Computed values

r2SCAN+rVV10 run on orthorhombic Na₂PdPtIn (No. 44) finished: bulk modulus = 55 GPa
r²SCAN run on monoclinic RuIrSiP (No. 14) finished: magnetic moment = 0.00 μB per atom
HSE run on tetragonal AgIn₃As₂Te₂ (No. 115) finished: calculated band gap = 0.42 eV
r²SCAN run on ThCr2Si2-type BaPd₂As₂ (102) (No. 139) finished: work function = 3.83 eV
r²SCAN run on LaPd3Si (P4mm) finished: density = 8.58 g/cm³, cohesive energy = 5.09 eV/atom, states at Fermi level = 0.548 per eV per atom
r²SCAN run on monoclinic Ba₂Cu₂ThSe₅ (No. 12) finished: bulk modulus = 46 GPa
r2SCANh run on monoclinic CaZnMoO₅ (No. 12) finished: magnetic moment = 0.00 μB per atom
r²SCAN run on orthorhombic Co₂NiGe₃ (011) (No. 62), slab: large finished: adsorption energy of H by r2SCAN = -0.30 eV, adsorption energy of Cl by r2SCAN = -1.04 eV, adsorption energy of H less that of Cl by r2SCAN = 0.74 eV
r²SCAN run on orthorhombic samarium tantalum oxynitride (No. 19) finished: shear modulus = 118 GPa, Young's modulus = 298 GPa
r2SCANh run on triclinic AuZn₁₆Ge₈Si₈As₃₁ (No. 1) finished: calculated band gap = 1.14 eV
GGA-PBEsol run on orthorhombic Ba₂Cu₂Ga (010) (No. 71) finished: surface energy = 0.64 J/m²
the study of doping limits (r2SCAN+rVV10, against HSE06's band edges) run on orthorhombic LaYSe₃ (No. 63) finished: p-type doping limit above the valence-band top = -0.64 eV, n-type doping limit below the conduction-band bottom = -0.99 eV